Simulation summary

formula; symmetry; system; functional; remark; isotropic ⁹¹Zr HFCC [MHz]
HfZrO4; Pc; Y_Zr–Y_Zr pair, polar orthorhombic phase, Hf and Zr in alternate (001) planes, charge -1, spin 1/2, about C1 symmetry, nucleus: Zr with 7 O at 1.98 to 2.27 Å, 3.09 Å from the atom with the most spin; r2SCAN on HSE06 geometries; "this charge is never the stable one; the isotropic part is numerically unsure by about 3 MHz; the isotropic part lacks core polarization; in a test radical the isotropic part was over 25% off the all-electron value"; 2.38